LDA predicts that an As dopant on a Te site (As(Te)) (next to 6 Sn) in Sn4Ge2S3Te3 (space group #6) (1 in 6) (remark: doubtful: it includes the strain energy of another functional's geometry) has a substitution energy E_sub of 0.1 eV.
r²SCAN+rVV10 gives Cd substituting for Ta in B-Ta2O5 (space group C2/c) (1 in 8) a total spin moment per cell of 3 Bohr magnetons and a max. atomic spin moment ms of 1.135 Bohr magnetons.